Simulation summary

crystal  space group  method  remark  formation energy [eV atom⁻¹]
La3Sn4Ge2  C2/m  PBEsol  -  -0.64
BaTeWO6  P3  HSE06  -  -2.08
V4Fe4Co  I4/mmm  r2SCAN  doubtful  0.07
Ni5Au  P4/mmm  HSE06  doubtful  -0.02